r2SCAN with semicore states predicts that an O atom (bonded to 1 In and 2 Ga at 1.80 to 2.38 Å) in InGaZnO4 quenched into the amorphous state at 270 K ps⁻¹ (defect-free, melt-quenched sample 1) (remark: such values missed their lab check; a learned potential made the glass) has a C_Q (e²qQ/h) of ¹⁷O of 4.64 MHz.
scalar-relativistic ωB97M-V gives a pair of neutral Ni and Sb atoms in vacuum (lowest-energy state found, separate α and β spatial orbitals) (remark: unlike r2SCAN's) a number of excess majority-spin electrons at a distance of 1.2 Å of 1, a number of excess majority-spin electrons at a distance of 1.5 Å of 3 and a number of excess majority-spin electrons at a distance of 2 Å of 3.
B2GP-PLYP-D3(BJ)//ωB97X-D3(BJ) predicts that the unimolecular decomposition of PtOBr(g) to PtBr(g) and O(g) (remark: not checked against measurements; a ground state's spin is unsure) has a dissociation energy at 0 K of 3.82 eV.
r2SCAN+rVV10 gives tetragonal (P42/nmc) Hf0.5Zr0.5O2 with Ga on 6.25% of the cation sites and compensating vacancies on 1.56% of the O sites (clamped to the polar phase's (111) plane at -3% biaxial strain, in its own lowest orientation, one quasi-random Hf15Zr15Ga2O63 cell) (remark: this method missed its lab check; the tetragonal cell is distorted, and is tetragonal only on average) a ⟨ε^S⟩, static relative permittivity of 26.8, an out-of-plane static permittivity at fixed strain, fourfold axis about 55° from the film normal of 28.9, a lowest principal static dielectric constant at constant strain of 16.7, an intermediate principal static dielectric constant at constant strain of 28.3 and a largest principal static dielectric constant at fixed strain of 35.5.
RPBE//r2SCAN+rVV10 gives the reaction PH3(g) + Cl* → PH2* + HCl(g) (exchange with a surface group; the two bonds swap partners) at a surface Ge atom next to Ge on Si(001)-(2×1):Cl (2.36 nm² surface cell) (remark: not checked against measurements; includes a rearrangement after desorption) a ΔE‡_overall, largest rise from any state to a subsequent one, desorption step included of 1.48 eV.
DD-PBE0 on HSE06 geometries gives carbon replacing oxygen (C_O) in HfZrO4 (Pc, No. 7) (polar orthorhombic phase, Hf and Zr in alternate (001) planes, charge +3, spin 1/2, on the O site with 2 Hf and 2 Zr at a mean 2.19 Å, about C1 symmetry, nucleus: C with 2 O at 1.38 to 1.39 Å, 1 Hf at 2.26 Å and 2 Zr at 2.32 to 2.74 Å, part of the defect and with the most spin) an isotropic HFCC for ¹³C of 67.4 MHz, a dipolar ¹³C hyperfine coupling constant T (A∥ = a_iso + 2T) of 62.4 MHz and a site spin magnetisation (Voronoi-cell integration) of 0.555 electrons.
r2SCAN+rVV10 gives the reaction P-O + H2 → P-H + H-O of one molecule with one P-O bond in phosphosilicate glass with one P to eight Si (modelled as Si32P4O74) (at one 1.55 Å bond picked for a low transition state, with the attacked P bonded to 4 O, and the leaving O to 1 P and 1 Si at an angle of 147° to the bond) (remark: this method missed its lab check on reaction energies; the glass is a bond-switching model) a G(products) − G(reactants) at 25 °C with each gas at 1 bar of 1.23 eV, a G(products) − G(reactants) at 400 °C with each gas at 1 bar of 1.71 eV and a G(products) − G(reactants) at 900 °C with each gas at 1 bar of 2.36 eV.
rev-vdW-DF2 predicts that a cyclopentadiene molecule adsorbed on the (211) face of rhodium has a ΔZPE of adsorption of 0.03 eV, a Bader net charge Q_ads of -0.05 e, a ΔΦ upon adsorption (1 adsorbate per 1.07 nm²) of -0.69 eV and a top harmonic vibrational frequency of the adsorbed species of 3103 cm⁻¹.